borosilicate glass with an atomic ratio B:Si = 4:15 (modeled as Si30B8O72), reaction Si-O + HF → Si-F + H-O of one molecule with one Si-O bond, for cleavage of one 1.63 Å bond selected for a low transition-state energy, where the attacked Si has 4 O neighbors and the departing O has 2 Si neighbors, with an Si–O–Si angle of 133° | transition-state theory on r2SCAN+rVV10 (remark: not checked against measurements; the glass is a bond-switching model; no tunnelling or back reaction) | common logarithm of the preexponential factor A in s⁻¹ (T = 900 °C, zero-point contribution included): 12.2
BPSG with an atomic ratio B:P:Si = 3:2:14 (modeled as Si28B6P4O75), reaction P=O + H2O → P(OH)-OH of one molecule with one P=O bond, at one 1.45 Å bond picked as typical, with the attacked P bonded to O at 1.45, O at 1.57, O at 1.57 and O at 1.58 Å, and the double bond's O to P at 1.45 Å, the 2nd of 2 such | transition-state theory on r2SCAN+rVV10 (remark: not checked against measurements; the glass is a bond-switching model; no tunnelling or back reaction) | common logarithm of the preexponential factor A in s⁻¹ (T = 25 °C, zero-point contribution included): 13.6 | decadic logarithm of the rate coefficient in s⁻¹ for a molecule in the site neighbouring the bond at 400 °C: -0.1 | log₁₀ of the pseudo-first-order rate constant per bond in s⁻¹, in equilibrium with gas at 1 bar and 400 °C: -1.5 | common logarithm of the preexponential factor A in s⁻¹ (T = 400 °C, zero-point contribution included): 12.6 | decadic logarithm of the rate coefficient in s⁻¹ for a molecule in the site neighbouring the bond at 900 °C: 5.0 | log₁₀ of the pseudo-first-order rate constant per bond in s⁻¹, in equilibrium with gas at 1 bar and 900 °C: 1.5
densified vitreous SiO2, reaction Si-O + H2O → Si-OH + H-O of one molecule with one Si-O bond, one site picked for a low-lying product, d(Si–O) = 1.64 Å, ∠Si–O–Si = 123°, attacked Si bound to 4 O, leaving O to 2 Si | transition-state theory on r2SCAN+rVV10 (remark: not checked against measurements; the glass is a bond-switching model; no tunnelling or back reaction) | common logarithm of the preexponential factor A in s⁻¹ (T = 900 °C, zero-point contribution included): 13.7
hydrogenated amorphous SiCN with 39 atomic percent hydrogen (simulated as Si36N22C28H54), reaction Si-CH3 + NH3 → Si-NH2 + CH4 of one molecule with one Si-CH3 bond, attack on Si bonded to 2 N and 2 C, cleaving one 1.86 Å bond to C that carries 3 H and 1 Si, at 110°, 111° and 112° to that bond, site chosen for low TS energy | transition-state theory on r2SCAN+rVV10 (remark: not checked against measurements; the glass is a bond-switching model; no tunnelling or back reaction) | common logarithm of the preexponential factor A in s⁻¹ (T = 25 °C, zero-point contribution included): 13.1 | decadic logarithm of the rate coefficient in s⁻¹ for a molecule in the site neighbouring the bond at 400 °C: -3.4 | log₁₀ of the pseudo-first-order rate constant per bond in s⁻¹, in equilibrium with gas at 1 bar and 400 °C: -6.8 | common logarithm of the preexponential factor A in s⁻¹ (T = 400 °C, zero-point contribution included): 11.9 | decadic logarithm of the rate coefficient in s⁻¹ for a molecule in the site neighbouring the bond at 900 °C: 2.7 | log₁₀ of the pseudo-first-order rate constant per bond in s⁻¹, in equilibrium with gas at 1 bar and 900 °C: -1.4
amorphous hydrogenated carbon (a-C:H) containing 36 at.% hydrogen (C96H54 model), reaction C=C + H2O → C(OH)-CH of one molecule with one C=C bond, at one 1.34 Å bond picked as typical, with the attacked C bonded to 1 H and 2 C, and the double bond's other C to 3 C at angles of 117° and 126° to the bond | transition-state theory on r2SCAN+rVV10 (remark: not checked against measurements; the glass is a bond-switching model; no tunnelling or back reaction) | common logarithm of the preexponential factor A in s⁻¹ (T = 25 °C, zero-point contribution included): 14.1 | decadic logarithm of the rate coefficient in s⁻¹ for a molecule in the site neighbouring the bond at 400 °C: -4.3 | log₁₀ of the pseudo-first-order rate constant per bond in s⁻¹, in equilibrium with gas at 1 bar and 400 °C: -14.3 | common logarithm of the preexponential factor A in s⁻¹ (T = 400 °C, zero-point contribution included): 13.1 | decadic logarithm of the rate coefficient in s⁻¹ for a molecule in the site neighbouring the bond at 900 °C: 2.8 | log₁₀ of the pseudo-first-order rate constant per bond in s⁻¹, in equilibrium with gas at 1 bar and 900 °C: -5.9
amorphous SiC:H with a hydrogen content of 42 at.% (simulation cell Si40C44H60), reaction Si-CH3 + HCl → Si-Cl + CH4 of one molecule with one Si-CH3 bond, at one 1.88 Å bond picked for a low transition state and as typical, with the attacked Si bonded to 4 C, and the leaving C to 3 H and 1 Si at angles of 106°, 108° and 120° to the bond | transition-state theory on r2SCAN+rVV10 (remark: not checked against measurements; the glass is a bond-switching model; a higher saddle may lie on the way; no tunnelling or back reaction) | common logarithm of the preexponential factor A in s⁻¹ (T = 900 °C, zero-point contribution included): 13.0
a-Si4O5N2, reaction Si-O + H2O → Si-OH + H-O of one molecule with one Si-O bond, one site selected for low final-state energy, d(Si–O) = 1.67 Å, ∠Si–O–Si = 91°, attacked Si with 3 O and 1 N neighbors, leaving O with 2 Si | transition-state theory on r2SCAN+rVV10 (remark: not checked against measurements; a learned potential made the glass; the highest of 3 saddles; rough, as the saddle's unstable mode wasn't resolved; no tunnelling or back reaction) | common logarithm of the preexponential factor A in s⁻¹ (T = 25 °C, zero-point contribution included): 11.8 | decadic logarithm of the rate coefficient in s⁻¹ for a molecule in the site neighbouring the bond at 400 °C: 3.2 | log₁₀ of the pseudo-first-order rate constant per bond in s⁻¹, in equilibrium with gas at 1 bar and 400 °C: 0.5 | common logarithm of the preexponential factor A in s⁻¹ (T = 400 °C, zero-point contribution included): 11.6 | decadic logarithm of the rate coefficient in s⁻¹ for a molecule in the site neighbouring the bond at 900 °C: 6.7 | log₁₀ of the pseudo-first-order rate constant per bond in s⁻¹, in equilibrium with gas at 1 bar and 900 °C: 2.2
H-free amorphous silicon oxycarbide with 9 at.% C (Si42C10O64 model), reaction Si-O + H2 → Si-H + H-O of one molecule with one Si-O bond, scissile bond of 1.7 Å chosen to give a low-energy transition structure, attacked Si center bearing 3 O and 1 C, departing O 2-fold coordinated by Si with a bond angle of 125° | transition-state theory on r2SCAN+rVV10 (remark: not checked against measurements; the glass is a bond-switching model; no tunnelling or back reaction) | common logarithm of the preexponential factor A in s⁻¹ (T = 25 °C, zero-point contribution included): 9.3 | decadic logarithm of the rate coefficient in s⁻¹ for a molecule in the site neighbouring the bond at 400 °C: -2.7 | log₁₀ of the pseudo-first-order rate constant per bond in s⁻¹, in equilibrium with gas at 1 bar and 400 °C: -4.6 | common logarithm of the preexponential factor A in s⁻¹ (T = 400 °C, zero-point contribution included): 9.2 | decadic logarithm of the rate coefficient in s⁻¹ for a molecule in the site neighbouring the bond at 900 °C: 2.2 | log₁₀ of the pseudo-first-order rate constant per bond in s⁻¹, in equilibrium with gas at 1 bar and 900 °C: 0.2
phosphosilicate glass (PSG) with P:Si = 1:8 (Si32P4O74 model), reaction Si-O + HF → Si-F + H-O of one molecule with one Si-O bond, one representative site, d(Si–O) = 1.6 Å, ∠Si–O–Si = 156°, attacked Si bound to 4 O, leaving O to 2 Si | transition-state theory on r2SCAN+rVV10 (remark: not checked against measurements; the glass is a bond-switching model; no tunnelling or back reaction) | common logarithm of the preexponential factor A in s⁻¹ (T = 25 °C, zero-point contribution included): 12.3 | decadic logarithm of the rate coefficient in s⁻¹ for a molecule in the site neighbouring the bond at 400 °C: -1.0 | log₁₀ of the pseudo-first-order rate constant per bond in s⁻¹, in equilibrium with gas at 1 bar and 400 °C: -3.8 | common logarithm of the preexponential factor A in s⁻¹ (T = 400 °C, zero-point contribution included): 11.8 | decadic logarithm of the rate coefficient in s⁻¹ for a molecule in the site neighbouring the bond at 900 °C: 4.3 | log₁₀ of the pseudo-first-order rate constant per bond in s⁻¹, in equilibrium with gas at 1 bar and 900 °C: 0.1
fluorosilicate glass (SiOF) with 7% F (modelled as Si36F8O68), reaction Si-F + H2O → Si-OH + HF of one molecule with one Si-F bond, at one 1.58 Å bond picked as typical, with the attacked Si bonded to F at 1.58, O at 1.60, O at 1.60 and O at 1.63 Å, and the leaving F to 1 Si | transition-state theory on r2SCAN+rVV10 (remark: not checked against measurements; the glass is a bond-switching model; no tunnelling or back reaction) | common logarithm of the preexponential factor A in s⁻¹ (T = 25 °C, zero-point contribution included): 12.9 | decadic logarithm of the rate coefficient in s⁻¹ for a molecule in the site neighbouring the bond at 400 °C: 1.5 | log₁₀ of the pseudo-first-order rate constant per bond in s⁻¹, in equilibrium with gas at 1 bar and 400 °C: -1.7 | common logarithm of the preexponential factor A in s⁻¹ (T = 400 °C, zero-point contribution included): 12.0 | decadic logarithm of the rate coefficient in s⁻¹ for a molecule in the site neighbouring the bond at 900 °C: 5.7 | log₁₀ of the pseudo-first-order rate constant per bond in s⁻¹, in equilibrium with gas at 1 bar and 900 °C: 1.3
carbon-bridged OSG (SiCOH) with bridging CH2:O = 1:3 (model Si32C16O48H32), reaction Si-O + HCl → Si-Cl + H-O of one molecule with one Si-O bond, one representative site, d(Si–O) = 1.62 Å, ∠Si–O–Si = 144°, attacked Si bound to 4 O, leaving O to 2 Si | transition-state theory on r2SCAN+rVV10 (remark: not checked against measurements; the glass is a bond-switching model; the attacked bond doesn't fully break; no tunnelling or back reaction) | common logarithm of the preexponential factor A in s⁻¹ (T = 900 °C, zero-point contribution included): 11.6
Si30C10O55H30 supercell representing OSG (SiCOH) with 1 terminal methyl per 3 Si, reaction Si-CH3 + H2 → Si-H + CH4 of one molecule with one Si-CH3 bond, attack on Si bonded to 3 O and 1 C, cleaving one 1.83 Å bond to C that carries 3 H and 1 Si, at 107°, 112° and 113° to that bond, site chosen for low TS energy | transition-state theory on r2SCAN+rVV10 (remark: not checked against measurements; the glass is a bond-switching model; other bonds change too; no tunnelling or back reaction) | common logarithm of the preexponential factor A in s⁻¹ (T = 900 °C, zero-point contribution included): 8.1
hydrogenated amorphous silicon, with 10% H (modelled as H12Si108), reaction Si-Si + H2 → Si-H + H-Si of one molecule with one Si-Si bond, at one 2.37 Å bond picked for a low transition state, with the attacked Si bonded to 4 Si, and the leaving Si to 4 Si at angles of 84°, 121° and 131° to the bond | transition-state theory on r2SCAN+rVV10 (remark: not checked against measurements; a learned potential made the glass; other bonds change too; the highest of 2 saddles; a higher saddle may lie on the way; no tunnelling or back reaction) | common logarithm of the preexponential factor A in s⁻¹ (T = 25 °C, zero-point contribution included): 13.1 | decadic logarithm of the rate coefficient in s⁻¹ for a molecule in the site neighbouring the bond at 400 °C: 6.1 | common logarithm of the preexponential factor A in s⁻¹ (T = 400 °C, zero-point contribution included): 12.4 | decadic logarithm of the rate coefficient in s⁻¹ for a molecule in the site neighbouring the bond at 900 °C: 8.5 | common logarithm of the preexponential factor A in s⁻¹ (T = 900 °C, zero-point contribution included): 12.1
silicon-rich amorphous SiN:H containing 13 at.% hydrogen (modeled as Si52N56H16), reaction Si-N + H2 → Si-H + H-N of one molecule with one Si-N bond, attack at the Si of one SiN4 unit, 1.71 Å bond taken as typical, leaving N shared by 3 Si at 105° and 117° to this bond | transition-state theory on r2SCAN+rVV10 (remark: not checked against measurements; the glass is a bond-switching model; other bonds change too; the attacked bond doesn't fully break; no tunnelling or back reaction) | common logarithm of the preexponential factor A in s⁻¹ (T = 25 °C, zero-point contribution included): 11.0 | decadic logarithm of the rate coefficient in s⁻¹ for a molecule in the site neighbouring the bond at 400 °C: -6.6 | log₁₀ of the pseudo-first-order rate constant per bond in s⁻¹, in equilibrium with gas at 1 bar and 400 °C: -11.3 | common logarithm of the preexponential factor A in s⁻¹ (T = 400 °C, zero-point contribution included): 11.0 | decadic logarithm of the rate coefficient in s⁻¹ for a molecule in the site neighbouring the bond at 900 °C: 0.8 | log₁₀ of the pseudo-first-order rate constant per bond in s⁻¹, in equilibrium with gas at 1 bar and 900 °C: -3.8
hydrogenated amorphous silicon nitride (SiN:H) with 20% H (modelled as Si44N62H26), reaction Si-N + CH3OH → Si-OCH3 + H-N of one molecule with one Si-N bond, at one 1.74 Å bond picked as typical, with the attacked Si bonded to 1 H and 3 N, and the leaving N to 3 Si at angles of 111° and 126° to the bond | transition-state theory on r2SCAN+rVV10 (remark: not checked against measurements; the glass is a bond-switching model; the attacked bond doesn't fully break; no tunnelling or back reaction) | common logarithm of the preexponential factor A in s⁻¹ (T = 900 °C, zero-point contribution included): 13.4
non-crystalline SiOCN with 11 atom % H (represented by Si40O40N18C10H14), reaction Si-O + H2 → Si-H + H-O of one molecule with one Si-O bond, for one representative 1.62 Å Si–O bond, attacked Si coordinated by 3 O and 1 N, leaving O by 2 Si, Si–O–Si angle 120° | transition-state theory on r2SCAN+rVV10 (remark: not checked against measurements; the glass is a bond-switching model; the attacked bond doesn't fully break; no tunnelling or back reaction) | common logarithm of the preexponential factor A in s⁻¹ (T = 900 °C, zero-point contribution included): 10.2